Calculated properties

gaseous ZrC10ClH30N3Si2, the monomer of Zr2(hmds)2(NMe2)4Cl2, from the C2/c structure with 2 formula units per primitive unit cell by rev-vdW-DF2 => magnitude of the molecular dipole 2.82 D
gaseous MoO(HCOO)Cl2 by ωB97X-D3(BJ) => electric dipole magnitude 4.06 D